{"compound": "Ba₆Os₂ON₆", "space_group": "R3̄", "method": "r2SCAN", "electrons per atom (filled shells, N 2p)": 4.3, "band centre from the Fermi level (filled shells, N 2p) [eV]": -3.95}
{"compound": "AgZn₂BO₄", "space_group": "I4̄2m", "method": "HSE06", "computed least direct gap [eV]": 3.11, "computed band gap with spin-orbit coupling [eV]": 2.10}